Relaxed structures from a DFT study of an O vacancy near the interface of amorphous Al2O3 on amorphous SiO2

They can include metastable forms and reference structures, such as a clean host or a free molecule. Learned potentials proposed many of the starting structures, and made any amorphous part.

A reaction's end (Al52H2O147Si35, charge +2), relaxed in r2SCAN:
236
Lattice="11 0 0 0 11 0 0 0 24.3453" pbc="T T T"
Al 2.398 8.394 0.019
Al 5.361 1.002 0.122
Al 2.519 2.917 0.121
O 2.888 6.346 0.17
Si 7.142 7.419 0.22
O 4.201 8.706 0.34
O 1.068 1.961 0.362
Si 8.928 5.164 0.403
O 4.09 2.17 0.505
Al 6.029 4.816 0.567
O 2.373 10.286 0.585
Al 0.876 0.222 0.73
Al 10.543 2.823 0.831
O 7.682 4.353 1.137
O 9.474 1.547 1.169
O 6.094 6.546 1.164
Al 9.863 7.769 1.194
O 8.105 8.318 1.22
O 9.561 6.05 1.65
Al 3.833 10.015 1.58
O 5.14 0.188 1.728
O 1.875 7.985 1.677
O 2.658 3.732 1.75
Al 2.404 6.306 1.903
O 5.464 4.122 2.073
Al 4.191 2.967 2.163
O 10.941 3.562 2.395
Al 8.517 1.271 2.539
O 0.622 10.872 2.485
O 10.521 8.541 2.567
Al 7.427 9.099 2.792
Al 1.264 9.2 2.826
O 7.505 10.842 2.763
Al 5.465 6.774 2.891
Al 7.156 4.109 2.981
Al 10.344 5.16 2.988
O 1.23 5.552 2.988
O 5.826 8.46 2.965
O 7.103 2.275 3.101
O 3.72 6.434 3.146
Al 5.94 0.865 3.228
Al 1.542 3.688 3.177
O 3.071 9.873 3.159
O 4.428 1.998 3.618
O 8.783 4.374 3.703
Al 0.322 0.884 3.889
O 1.664 2.001 3.89
O 6.393 5.617 3.938
O 9.601 1.358 3.956
O 8.399 8.404 4.071
O 10.17 6.282 4.328
Al 10.201 8.012 4.285
O 2.793 4.062 4.426
O 0.968 8.586 4.48
Al 3.872 10.299 4.649
Al 3.037 5.76 4.706
O 5.557 10.845 4.663
Al 3.169 2.339 4.966
Al 9.13 5.204 5.332
Al 9.405 2.388 5.379
O 10.886 3.303 5.427
O 0.247 10.915 5.445
O 3.013 0.541 5.597
O 3.557 8.82 5.603
O 4.392 5.725 5.811
Al 6.22 5.943 5.751
Al 7.877 8.23 5.762
Al 1.869 8.349 5.912
O 8.021 6.409 6.043
O 8.381 3.662 6.08
O 1.984 6.604 6.052
O 7.971 10.043 6.113
Al 6.502 0.046 6.191
O 6.106 7.729 6.159
O 9.853 8.362 6.171
Al 9.696 10.438 6.408
Al 1.598 0.171 6.554
O 9.481 1.242 6.724
O 6.535 1.668 6.652
O 3.504 2.971 6.696
O 10.31 5.486 6.728
Al 4.723 8.523 6.86
Al 10.96 3.921 7.027
Al 7.105 3.176 7.148
O 6.082 4.606 7.05
Al 4.31 4.562 7.231
O 5.596 9.997 7.229
O 1.686 9.522 7.329
Al 9.819 6.959 7.527
O 1.271 1.433 7.731
O 1.518 4.245 7.718
Al 1.814 5.963 7.719
Al 2.487 2.811 8.244
O 10.12 10.485 8.171
Al 10.489 1.308 8.3
O 3.49 5.895 8.327
O 10.126 3.096 8.389
O 0.481 6.993 8.418
O 8.782 8.125 8.511
O 4.005 8.773 8.543
O 8.715 5.685 8.777
Al 5.709 9.626 8.944
O 7.348 3.281 8.975
O 4.196 3.641 8.996
Al 2.412 9.381 8.961
Al 8.941 9.717 9.206
Al 8.978 4.036 9.341
O 7.312 10.373 9.343
Al 7.772 7.009 9.376
O 5.065 0.188 9.627
O 6.218 7.914 9.6
Al 5.799 3.633 9.796
O 1.913 2.704 9.967
O 2.446 10.822 10.014
Al 3.651 5.29 10.091
O 10.787 1.01 10.188
O 1.744 5.468 10.25
Al 0.649 6.86 10.176
O 1.867 8.239 10.319
O 5.555 5.268 10.396
Al 6.662 0.647 10.482
Al 1.488 1.237 10.834
O 9.497 9.839 10.838
O 9.794 4.136 10.895
Al 4.005 0.043 10.976
O 8.247 1.186 11.007
O 5.844 2.378 11.086
O 7.723 6.779 11.146
Al 5.854 6.905 11.093
Si 9.623 0.38 11.234
O 4.025 6.95 11.152
O 10.303 7.218 11.157
Al 1.474 3.951 11.308
Si 2.85 7.957 11.616
O 3.293 4.141 11.698
O 5.649 10.839 11.903
H 3.518 9.253 11.959
O 3.002 0.871 12.127
Si 9.05 7.031 12.12
O 0.908 2.354 12.221
O 7.561 3.951 12.165
Si 9.146 4.246 12.374
Si 6.387 2.964 12.564
O 10.188 0.578 12.737
O 0.882 4.932 12.665
O 1.996 7.38 12.819
O 5.991 7.665 12.923
O 9.203 5.719 13.032
O 8.579 8.232 13.111
Si 10.749 1.983 13.348
O 5.301 3.904 13.312
Si 3.686 4.019 13.287
O 9.659 3.145 13.401
Si 6.004 0.227 13.466
O 6.755 1.66 13.454
H 5.3 7.318 13.51
Si 1.612 5.967 13.623
Si 3.178 1.068 13.765
Si 7.215 8.451 13.917
O 3.132 2.663 14.004
O 3.082 5.323 14.05
O 6.887 10.023 14.043
O 4.588 0.398 14.201
O 2.062 0.191 14.497
O 0.658 6.434 14.802
O 0.128 1.764 14.885
O 7.073 7.745 15.32
Si 1.002 0.645 15.659
O 0.144 10.412 16.182
Si 10.96 6.536 16.253
O 9.771 5.452 16.45
O 10.314 8.011 16.454
O 1.827 1.315 16.838
Si 6.87 7.846 16.955
O 5.386 7.278 17.214
O 1.129 6.289 17.317
Si 10.654 9.347 17.307
O 7.077 9.425 17.351
O 7.795 6.721 17.625
O 8.164 1.175 17.652
O 1.71 3.747 17.66
Si 8.844 5.501 17.796
O 3.205 8.322 17.894
O 8.194 4.003 17.974
O 9.417 9.941 18.132
Si 1.864 2.23 18.158
Si 7.955 10.595 18.156
Si 1.863 5.23 18.277
O 3.42 5.684 18.267
Si 4.207 7.109 18.292
O 0.728 8.997 18.432
Si 8.007 2.517 18.636
O 3.293 2.014 18.886
O 9.778 6.039 19.003
Si 2.221 8.998 18.983
O 0.731 1.722 19.218
O 6.512 2.288 19.248
O 2.651 10.512 19.232
O 7.267 10.774 19.616
O 1.131 5.195 19.727
O 4.737 7.277 19.826
Si 3.324 0.781 19.945
O 9.044 2.433 19.898
Si 6.319 0.974 20.203
O 4.824 0.415 20.276
Si 10.694 5.714 20.306
O 2.35 8.102 20.324
Si 0.778 1.38 20.825
Si 3.683 7.524 21.049
O 9.738 4.7 21.112
O 2.36 1.185 21.205
O 10.925 0.094 21.271
Si 9.59 3.13 21.275
O 0.025 6.839 21.373
O 0.084 2.598 21.619
O 6.62 1.399 21.701
O 3.399 6.193 21.899
O 4.308 8.642 22.029
O 9.903 8.951 22.137
O 8.591 2.831 22.503
Si 10.08 10.495 22.536
Si 0.028 7.871 22.599
O 8.644 0.203 22.734
Si 7.722 1.514 22.862
O 1.533 8.379 22.896
O 2.508 4.068 23.224
Si 3.45 5.362 23.28
Si 5.064 9.155 23.328
O 5.135 10.727 23.358
O 6.475 8.364 23.482
O 4.978 4.908 23.595
O 8.025 6.232 23.866
O 10.529 7.332 24.042
O 10.822 10.514 23.955
O 6.9 1.726 24.236
O 10.051 4.198 24.218

A reaction's end (Al52H2O147Si35, charge +2), relaxed in r2SCAN:
236
Lattice="11 0 0 0 11 0 0 0 24.3453" pbc="T T T"
Al 2.404 8.397 0.025
Al 5.368 1.014 0.129
Al 2.527 2.925 0.128
O 2.899 6.357 0.181
Si 7.139 7.421 0.209
O 1.078 1.969 0.374
Si 8.932 5.172 0.389
O 4.208 8.714 0.365
O 4.098 2.18 0.515
Al 6.039 4.82 0.564
O 2.375 10.293 0.595
Al 0.88 0.23 0.741
Al 10.55 2.829 0.831
O 7.692 4.355 1.133
O 9.483 1.555 1.178
O 6.104 6.548 1.173
Al 9.86 7.787 1.179
O 8.1 8.329 1.204
O 9.557 6.066 1.637
Al 3.835 10.029 1.587
O 5.14 0.205 1.741
O 1.887 7.992 1.69
O 2.68 3.753 1.756
Al 2.422 6.315 1.911
O 5.479 4.136 2.084
Al 4.207 2.975 2.168
O 10.953 3.57 2.396
Al 8.526 1.266 2.542
O 0.624 10.881 2.498
O 10.524 8.551 2.557
Al 7.421 9.103 2.773
Al 1.268 9.211 2.829
O 7.505 10.844 2.765
Al 5.485 6.775 2.899
Al 7.172 4.104 2.968
Al 10.361 5.181 2.958
O 1.236 5.561 2.981
O 5.824 8.465 2.97
O 7.115 2.277 3.104
Al 5.947 0.874 3.237
Al 1.557 3.698 3.168
O 3.74 6.429 3.164
O 3.072 9.89 3.167
O 4.442 2.022 3.636
O 8.8 4.383 3.677
Al 0.34 0.9 3.902
O 1.695 2.002 3.855
O 9.605 1.337 3.962
O 6.421 5.624 3.966
O 8.387 8.386 4.046
O 10.163 6.294 4.307
Al 10.198 8.024 4.268
O 2.781 4.073 4.451
O 0.964 8.595 4.485
Al 3.068 5.762 4.721
Al 3.873 10.316 4.652
O 5.557 10.858 4.672
Al 3.162 2.345 4.967
Al 9.117 5.199 5.286
Al 9.424 2.332 5.404
O 10.951 3.156 5.476
O 0.259 10.928 5.465
O 3.014 0.557 5.61
O 3.565 8.832 5.6
Al 7.87 8.257 5.735
Al 6.231 5.938 5.771
O 4.405 5.71 5.853
Al 1.875 8.367 5.916
O 8.409 3.645 6.045
O 2.01 6.617 6.039
O 8.072 6.429 6.107
O 6.115 7.724 6.126
O 9.83 8.376 6.142
O 7.971 10.055 6.088
Al 6.505 0.056 6.199
Al 9.704 10.41 6.413
Al 1.609 0.17 6.577
O 6.531 1.681 6.654
O 3.467 2.982 6.73
O 10.314 5.427 6.659
O 9.454 1.208 6.763
Al 4.742 8.533 6.847
Al 10.942 3.875 7.027
Al 7.158 3.166 7.148
O 6.121 4.595 7.057
Al 4.342 4.518 7.249
O 5.629 9.983 7.234
O 1.712 9.524 7.349
Al 9.693 6.88 7.427
Al 1.787 5.957 7.67
O 1.278 1.419 7.77
O 1.458 4.254 7.787
O 10.14 10.443 8.174
Al 10.488 1.268 8.323
Al 2.434 2.813 8.253
O 0.407 6.965 8.301
O 10.143 3.058 8.405
O 3.424 5.791 8.373
O 8.788 8.074 8.521
O 4.023 8.746 8.526
O 8.766 5.658 8.791
O 7.45 3.257 8.961
O 4.327 3.617 9.015
Al 2.46 9.391 8.99
Al 5.74 9.591 8.954
Al 8.958 9.672 9.207
O 7.344 10.335 9.346
Al 9.055 4.019 9.386
Al 7.767 6.961 9.419
O 5.13 0.209 9.57
O 6.233 7.894 9.594
Al 5.946 3.62 9.804
O 1.907 2.788 10.001
Al 3.901 5.185 10.048
Al 0.353 7.065 10.019
O 2.521 10.859 10.003
O 10.836 0.988 10.192
O 1.767 8.263 10.268
O 5.693 5.263 10.391
Al 6.713 0.619 10.471
O 1.627 5.833 10.523
O 9.548 9.819 10.819
Al 4.078 0.196 10.923
Al 1.517 1.26 10.853
O 9.944 4.149 10.919
O 8.302 1.169 10.969
O 3.989 6.865 10.962
O 5.889 2.353 11.059
Si 9.665 0.351 11.234
O 7.727 6.708 11.16
Al 5.855 6.987 11.194
O 10.208 7.282 11.208
Si 2.455 7.132 11.278
Al 1.41 3.967 11.406
O 3.277 4.245 11.66
O 5.636 10.883 11.878
O 3.018 0.903 12.103
O 7.638 3.901 12.055
O 0.907 2.337 12.242
Si 8.973 7.042 12.195
Si 9.202 4.245 12.38
Si 6.446 2.953 12.533
O 10.206 0.55 12.74
O 5.914 7.834 12.729
O 0.902 4.845 12.833
O 2.015 7.272 12.786
O 9.223 5.7 13.054
O 5.344 3.916 13.221
O 8.499 8.209 13.177
Si 3.733 4.067 13.264
O 6.795 1.66 13.428
Si 10.744 1.953 13.371
O 9.65 3.112 13.398
Si 6.011 0.231 13.461
Si 3.194 1.109 13.748
Si 1.648 5.94 13.724
Si 6.993 8.409 13.798
O 3.152 2.709 13.94
O 6.859 10.028 14.03
O 3.133 5.315 14.097
O 4.603 0.475 14.19
O 2.069 0.248 14.477
H 3.879 8.346 14.635
O 0.102 1.749 14.911
O 0.714 6.476 14.877
O 6.914 7.742 15.249
H 3.677 8.68 15.268
Si 1.021 0.652 15.668
O 0.205 10.397 16.196
Si 10.965 6.558 16.303
O 9.798 5.445 16.46
O 10.304 8.022 16.486
O 1.842 1.347 16.834
Si 6.822 7.853 16.867
O 5.367 7.285 17.265
O 7.065 9.431 17.295
Si 10.646 9.365 17.32
O 1.117 6.324 17.387
O 7.786 6.738 17.526
O 8.118 1.198 17.624
O 1.718 3.772 17.676
Si 8.813 5.52 17.766
O 3.179 8.343 17.93
O 8.159 4.021 17.952
O 9.401 9.994 18.1
Si 7.918 10.603 18.104
Si 1.867 2.252 18.162
Si 1.848 5.246 18.323
O 3.4 5.709 18.345
Si 4.193 7.134 18.329
O 0.691 9.018 18.478
Si 7.976 2.534 18.613
O 3.292 2.025 18.894
O 9.72 6.059 19.001
Si 2.189 9.014 19.014
O 0.729 1.738 19.217
O 6.491 2.301 19.254
O 2.619 10.527 19.272
O 7.232 10.774 19.571
O 1.076 5.179 19.751
O 9.024 2.456 19.873
O 4.723 7.322 19.863
Si 3.309 0.8 19.961
Si 6.306 0.971 20.187
O 4.806 0.423 20.294
Si 10.64 5.731 20.298
O 2.318 8.113 20.354
Si 0.77 1.415 20.827
O 9.68 4.728 21.117
Si 3.656 7.544 21.069
O 2.351 1.232 21.219
O 10.932 0.127 21.298
Si 9.559 3.153 21.252
O 10.99 6.857 21.361
O 0.06 2.637 21.6
O 6.628 1.37 21.691
O 3.389 6.203 21.911
O 4.259 8.661 22.068
O 9.902 8.976 22.142
O 8.571 2.845 22.491
Si 0.014 7.879 22.591
Si 10.085 10.515 22.552
O 8.652 0.22 22.767
Si 7.717 1.523 22.854
O 1.518 8.373 22.916
O 2.504 4.08 23.237
Si 3.449 5.371 23.287
Si 5.056 9.162 23.343
O 5.14 10.732 23.379
O 6.461 8.357 23.473
O 4.976 4.912 23.604
O 8.011 6.227 23.856
O 10.502 7.327 24.027
O 10.822 10.512 23.977
O 6.897 1.748 24.23
O 10.058 4.203 24.218

A reaction's end (Al52H2O147Si35, charge +2), relaxed in r2SCAN:
236
Lattice="11 0 0 0 11 0 0 0 24.3453" pbc="T T T"
Al 2.405 8.373 0.013
Al 5.37 0.998 0.124
Al 2.527 2.91 0.122
O 2.899 6.337 0.17
Si 7.143 7.407 0.218
O 4.207 8.696 0.345
O 1.076 1.956 0.364
Si 8.938 5.156 0.404
O 4.093 2.156 0.512
Al 6.043 4.801 0.571
O 2.373 10.273 0.585
Al 0.883 0.217 0.725
Al 10.552 2.817 0.833
O 9.481 1.544 1.178
O 7.697 4.345 1.151
O 6.098 6.534 1.167
Al 9.867 7.761 1.182
O 8.107 8.306 1.219
Al 3.841 10.015 1.569
O 5.154 0.182 1.734
O 9.571 6.042 1.653
O 1.881 7.97 1.673
O 2.669 3.725 1.756
Al 2.417 6.293 1.903
O 5.479 4.106 2.079
Al 4.202 2.955 2.166
O 10.954 3.556 2.398
Al 8.531 1.264 2.549
O 0.63 10.873 2.484
O 10.524 8.542 2.55
Al 7.439 9.094 2.789
Al 1.271 9.199 2.804
O 7.517 10.836 2.769
Al 5.48 6.769 2.89
Al 7.174 4.101 2.986
Al 10.357 5.155 2.99
O 1.246 5.543 2.997
O 5.841 8.454 2.972
O 7.119 2.268 3.12
O 3.736 6.425 3.146
O 3.079 9.877 3.15
Al 5.956 0.857 3.236
Al 1.555 3.682 3.183
O 4.438 1.984 3.623
O 8.801 4.361 3.724
Al 0.336 0.875 3.893
O 1.674 1.997 3.905
O 6.416 5.612 3.936
O 9.617 1.353 3.965
O 8.416 8.415 4.074
O 10.181 6.286 4.326
Al 10.21 8.016 4.272
O 2.816 4.053 4.428
O 0.972 8.584 4.456
Al 3.884 10.305 4.635
Al 3.064 5.748 4.705
O 5.572 10.847 4.683
Al 3.185 2.335 4.972
Al 9.163 5.205 5.345
Al 9.425 2.395 5.378
O 10.901 3.319 5.429
O 0.264 10.911 5.454
O 3.029 0.535 5.605
O 3.572 8.814 5.571
Al 6.251 5.939 5.744
O 4.418 5.734 5.812
Al 7.905 8.235 5.766
Al 1.889 8.328 5.866
O 2.003 6.591 6.045
O 8.416 3.665 6.112
O 8.053 6.411 6.058
O 6.138 7.733 6.118
O 7.978 10.047 6.141
Al 6.501 0.04 6.226
O 9.866 8.373 6.178
Al 9.709 10.438 6.423
Al 1.615 0.165 6.557
O 9.518 1.25 6.728
O 6.553 1.659 6.704
O 3.522 2.971 6.703
O 10.361 5.508 6.737
Al 4.75 8.503 6.812
Al 10.964 3.923 7.036
O 6.108 4.604 7.04
Al 7.13 3.177 7.171
Al 4.338 4.561 7.232
O 1.683 9.488 7.29
O 5.586 9.981 7.258
Al 9.821 6.966 7.543
O 1.523 4.227 7.727
Al 1.817 5.946 7.715
O 1.313 1.401 7.774
O 10.111 10.497 8.199
Al 10.508 1.31 8.312
Al 2.518 2.819 8.258
O 3.495 5.867 8.316
O 10.148 3.096 8.408
O 0.522 7.033 8.435
O 8.775 8.136 8.525
O 3.999 8.652 8.478
O 8.771 5.7 8.766
Al 2.402 9.158 8.863
O 7.375 3.304 8.993
O 4.233 3.634 9.005
Al 5.696 9.552 8.969
Al 8.906 9.732 9.22
Al 9.002 4.052 9.356
Al 7.776 6.991 9.392
O 7.265 10.395 9.363
O 6.232 7.895 9.61
O 4.918 0.013 9.719
Al 5.832 3.646 9.833
O 1.942 2.725 9.992
Al 3.704 5.302 10.087
O 2.235 10.621 10.078
O 10.796 1.04 10.226
O 1.753 5.47 10.23
Al 0.628 6.829 10.204
O 5.589 5.275 10.421
O 1.875 8.204 10.371
Al 6.621 0.626 10.533
H 1.626 10.097 10.635
O 9.523 9.86 10.833
Al 1.434 1.373 10.934
O 9.802 4.14 10.916
O 8.225 1.167 11.039
O 5.842 2.348 11.092
O 7.78 6.72 11.132
O 4.03 6.921 11.078
Al 5.902 6.941 11.21
O 10.326 7.241 11.207
Al 4.04 10.855 11.177
Si 9.614 0.394 11.26
Al 1.492 4.026 11.335
Si 2.903 7.882 11.647
O 3.299 4.174 11.718
H 3.571 9.225 11.923
O 5.676 10.853 11.966
O 2.906 0.789 12.117
O 7.553 3.926 12.152
Si 9.046 7.051 12.158
O 0.899 2.445 12.281
Si 9.126 4.262 12.387
Si 6.386 2.942 12.585
O 10.228 0.607 12.742
O 0.884 5.022 12.654
O 5.971 7.829 12.741
O 2.077 7.406 12.895
O 9.203 5.719 13.054
O 8.557 8.236 13.13
O 5.299 3.877 13.328
Si 3.692 4.023 13.307
Si 10.73 2.019 13.393
O 9.628 3.161 13.425
Si 6.025 0.211 13.544
O 6.752 1.659 13.502
Si 1.629 5.988 13.672
Si 3.142 1.049 13.779
Si 7.067 8.397 13.8
O 3.118 2.641 13.965
O 3.051 5.274 14.111
O 6.888 10.011 14.1
O 4.553 0.384 14.184
O 2.017 0.188 14.506
O 0.652 6.467 14.819
O 0.108 1.78 14.922
O 7.006 7.708 15.243
Si 0.976 0.646 15.69
O 0.122 10.418 16.216
Si 10.944 6.543 16.268
O 9.776 5.435 16.443
O 10.294 8.011 16.477
O 1.829 1.319 16.845
Si 6.842 7.827 16.859
O 5.364 7.282 17.207
O 1.119 6.297 17.325
Si 10.627 9.342 17.334
O 7.073 9.406 17.291
O 8.136 1.161 17.634
O 7.77 6.705 17.555
O 1.715 3.752 17.661
Si 8.813 5.495 17.765
O 3.189 8.336 17.909
O 8.174 3.989 17.952
Si 7.918 10.57 18.122
Si 1.863 2.239 18.166
O 9.392 9.938 18.155
Si 1.853 5.238 18.282
O 3.405 5.698 18.289
Si 4.202 7.122 18.289
O 0.705 8.993 18.457
Si 7.986 2.504 18.616
O 3.287 2.013 18.895
O 9.736 6.04 18.985
Si 2.202 8.998 19
O 0.723 1.734 19.221
O 6.495 2.275 19.242
O 2.617 10.515 19.261
O 7.218 10.747 19.579
O 1.097 5.192 19.72
O 4.735 7.289 19.825
O 9.026 2.428 19.881
Si 3.305 0.784 19.96
Si 6.301 0.955 20.187
O 4.801 0.411 20.295
Si 10.658 5.72 20.283
O 2.341 8.096 20.338
Si 0.765 1.391 20.828
Si 3.682 7.52 21.046
O 9.708 4.706 21.098
O 2.345 1.209 21.218
O 10.929 0.095 21.279
Si 9.563 3.136 21.255
O 10.995 6.846 21.351
O 0.054 2.603 21.616
O 6.623 1.365 21.687
O 3.411 6.185 21.899
O 4.297 8.635 22.04
O 9.894 8.955 22.145
O 8.562 2.846 22.486
Si 10.082 10.498 22.541
Si 0.013 7.862 22.589
O 8.655 0.218 22.748
Si 7.716 1.518 22.849
O 1.519 8.36 22.903
O 2.517 4.061 23.226
Si 3.461 5.353 23.278
Si 5.066 9.144 23.33
O 5.138 10.716 23.371
O 6.476 8.351 23.481
O 4.986 4.894 23.603
O 8.021 6.213 23.869
O 10.51 7.307 24.027
O 10.823 10.505 23.962
O 6.897 1.737 24.225
O 10.057 4.187 24.217

A reaction's end (Al52H2O147Si35, charge +2), relaxed in r2SCAN:
236
Lattice="11 0 0 0 11 0 0 0 24.3453" pbc="T T T"
Al 2.379 8.366 0.018
Al 5.313 0.993 0.137
Al 2.494 2.922 0.137
O 2.861 6.334 0.156
Si 7.109 7.407 0.216
O 1.059 1.942 0.372
Si 8.901 5.157 0.382
O 4.19 8.666 0.379
O 4.047 2.158 0.533
Al 6.018 4.798 0.562
O 2.378 10.26 0.587
Al 0.894 0.201 0.745
Al 10.517 2.813 0.788
O 9.408 1.574 1.124
O 7.669 4.347 1.146
O 6.06 6.533 1.157
Al 9.828 7.78 1.19
O 8.063 8.303 1.228
O 9.551 6.043 1.621
Al 3.829 9.984 1.599
O 5.117 0.18 1.748
O 1.842 7.952 1.674
O 2.642 3.768 1.755
Al 2.384 6.27 1.897
O 5.454 4.11 2.075
Al 4.167 2.974 2.173
O 10.931 3.565 2.345
Al 8.492 1.259 2.504
O 0.63 10.847 2.488
O 10.494 8.545 2.566
Al 7.388 9.096 2.792
Al 1.25 9.169 2.831
O 7.476 10.838 2.759
Al 5.445 6.763 2.88
Al 7.143 4.097 2.973
Al 10.33 5.154 2.961
O 1.204 5.548 3.007
O 5.789 8.455 2.966
O 7.092 2.265 3.117
O 3.703 6.413 3.138
Al 5.922 0.859 3.248
Al 1.507 3.683 3.183
O 3.057 9.844 3.172
O 4.418 1.999 3.622
O 8.788 4.313 3.703
Al 0.327 0.868 3.872
O 9.614 1.351 3.887
O 1.665 1.985 3.854
O 6.405 5.622 3.922
O 8.364 8.439 4.083
O 10.093 6.303 4.264
Al 10.166 8.028 4.28
O 2.761 4.051 4.43
O 0.948 8.571 4.492
Al 3.025 5.748 4.702
Al 3.845 10.296 4.659
O 5.528 10.854 4.701
Al 3.156 2.331 4.944
Al 9.382 2.474 5.232
O 10.904 3.333 5.33
Al 9.086 5.25 5.301
O 0.241 10.905 5.431
O 2.978 0.543 5.6
O 3.52 8.847 5.645
Al 6.206 5.958 5.739
O 4.399 5.679 5.777
Al 7.84 8.247 5.776
Al 1.838 8.354 5.942
O 7.986 6.435 6.029
O 8.389 3.698 6.058
O 2 6.613 6.052
O 9.833 8.387 6.148
O 7.907 10.051 6.136
O 6.061 7.749 6.163
Al 6.445 0.062 6.254
Al 9.642 10.459 6.318
Al 1.573 0.147 6.562
O 9.433 1.286 6.571
O 10.313 5.537 6.649
O 6.505 1.688 6.706
O 3.53 2.953 6.67
Al 10.963 3.975 6.92
Al 4.695 8.546 6.895
O 6.121 4.622 7.038
Al 7.143 3.189 7.149
Al 4.361 4.542 7.218
O 5.542 10.025 7.322
O 1.673 9.538 7.405
Al 9.823 6.962 7.531
O 1.524 4.259 7.628
Al 1.865 5.966 7.714
O 1.24 1.398 7.753
Al 10.363 1.345 8.144
Al 2.482 2.83 8.141
O 10.015 10.532 8.072
O 10.135 3.132 8.264
O 3.544 5.876 8.287
O 0.511 6.971 8.416
O 8.724 8.124 8.448
O 3.965 8.726 8.576
O 8.811 5.71 8.751
O 7.434 3.3 8.966
O 4.286 3.645 8.973
Al 5.666 9.547 9.037
Al 2.416 9.391 9.051
Al 8.844 9.733 9.1
Al 9.058 4.059 9.306
Al 7.796 6.978 9.393
O 7.234 10.424 9.37
O 6.259 7.885 9.629
O 1.936 2.736 9.835
Al 5.887 3.627 9.805
O 4.928 10.905 9.946
O 10.565 1.08 10.038
Al 3.782 5.289 10.042
O 1.844 5.446 10.233
Al 0.699 6.809 10.172
O 2.351 10.827 10.297
O 5.662 5.26 10.397
O 1.902 8.206 10.367
Al 1.268 1.273 10.469
Al 6.552 0.561 10.649
O 9.529 9.76 10.685
O 9.955 4.061 10.823
O 5.916 2.353 11.089
O 7.832 6.661 11.131
O 4.076 6.86 11.088
Si 9.576 0.267 11.18
O 8.157 0.99 11.233
Al 5.946 6.926 11.209
O 10.39 7.144 11.188
Al 1.616 3.906 11.25
Al 3.918 10.812 11.362
Si 2.912 7.809 11.618
O 3.397 4.037 11.681
O 1.134 2.172 12.045
H 3.627 9.091 11.963
O 7.75 3.837 12.091
Si 9.126 6.926 12.142
O 5.542 0.006 12.196
Si 9.332 4.133 12.322
O 10.404 0.406 12.562
Si 6.522 2.955 12.554
O 0.966 4.778 12.64
O 6.064 7.893 12.688
O 2.068 7.245 12.828
O 3.019 0.175 12.951
O 9.347 5.582 13.013
H 2.111 10.845 13.023
Si 10.971 1.805 13.168
O 5.453 3.96 13.246
O 8.679 8.092 13.151
O 9.889 2.966 13.28
Si 3.836 3.948 13.261
O 6.888 1.742 13.555
Si 1.665 5.824 13.622
Si 6.232 0.269 13.671
Si 7.188 8.407 13.743
O 3.446 2.515 13.972
O 7.194 10.045 13.953
O 3.107 5.149 14.07
Si 3.542 0.983 14.421
O 0.549 1.464 14.595
O 4.999 0.401 14.705
O 0.673 6.309 14.763
O 6.989 7.768 15.198
O 2.608 0.419 15.564
Si 1.028 0.66 15.908
O 0.289 10.27 16.122
Si 10.966 6.501 16.204
O 10.288 7.966 16.387
O 9.816 5.389 16.455
Si 6.876 7.877 16.814
O 0.882 1.576 17.174
O 5.39 7.409 17.227
O 7.145 9.452 17.224
O 1.159 6.381 17.263
Si 10.666 9.277 17.263
O 7.781 6.71 17.472
O 8.192 1.206 17.646
O 1.796 3.889 17.702
Si 8.825 5.512 17.755
O 8.194 4.013 17.997
O 3.263 8.539 18.003
O 9.459 9.981 18.047
Si 7.974 10.603 18.079
Si 1.63 2.422 18.313
Si 1.893 5.388 18.283
O 3.432 5.87 18.295
Si 4.246 7.281 18.328
O 0.695 8.897 18.425
O 3.099 1.89 18.728
Si 8.011 2.525 18.657
O 9.72 6.102 18.971
Si 2.147 9.021 19.072
O 6.502 2.279 19.237
O 2.362 10.546 19.493
O 7.217 10.741 19.516
O 0.669 2.208 19.586
O 1.118 5.351 19.707
O 4.773 7.373 19.872
Si 3.216 0.824 19.953
O 9.009 2.429 19.951
O 4.742 0.428 20.128
Si 6.269 0.928 20.129
Si 10.65 5.793 20.266
O 2.316 8.037 20.344
Si 0.804 1.579 21.081
O 9.767 4.714 21.058
Si 3.67 7.514 21.065
O 2.431 1.419 21.278
Si 9.496 3.179 21.329
O 10.904 6.927 21.342
O 0.112 0.166 21.414
O 6.559 1.252 21.659
O 3.411 6.157 21.884
O 10.894 2.594 21.955
O 4.219 8.631 22.092
O 9.881 9.071 22.118
O 8.324 3.005 22.432
Si 10.953 7.936 22.584
Si 10.117 10.591 22.58
O 8.738 0.412 22.701
Si 7.638 1.581 22.805
O 1.473 8.373 22.918
O 2.471 4.056 23.224
Si 3.428 5.341 23.274
Si 5.025 9.137 23.36
O 5.075 10.708 23.391
O 6.447 8.36 23.479
O 4.945 4.869 23.607
O 7.969 6.209 23.856
O 10.412 7.373 24.001
O 10.769 10.493 24.043
O 6.823 1.746 24.19
O 10.01 4.188 24.178
